Simulation summary

r2SCAN+rVV10 run on six-coordinated surface site of ScF3(100), top Sc atom (originally bonded to 6 F) carrying 1 Cl (the surface has 1 F fewer), 1.62 nm² cell finished: Sc Bader charge = 2.25 e, outward relaxation of the Sc atom = -0.30 Å, minimum Sc-surface bond length = 2.02 Å, no. of Sc-surface bonds left = 5